Calculated properties

* Zn$_{2}$CaTeO$_{6}$ (space group R3, rhombohedral): r2SCAN unit cell dimension a 5.329 Å, unit cell dimension c 14.40 Å